- rhombohedral Sc$_2$GeS (R$\bar{3}$m), $\mathrm{N_{S}}$ defect, 1 in 7: DFT-HSE06 substitution energy 2.06 eV
- Ga7As3Sb4 (Cm), Si substituting for Ga (site 5 of 7), 1 in 21: DFT-HSE06 (remark: doubtful) substitution energy 1.27 eV
- monoclinic ordered CdSe$_{0.75}$Te$_{0.25}$ (Pm), $\mathrm{As_{Se}}$ defect (site 3 of 3), 1 in 12: DFT-HSE06 (remark: doubtful: it includes the strain energy of another functional's geometry) substitution energy 2.46 eV
- Cd4Hg2Se3Te3 (P3m1), Ag substituting for Hg (next to 1 Se and 3 Te), 1 in 6: OFR2 (remark: doubtful: it includes the strain energy of another functional's geometry) substitution energy 0.44 eV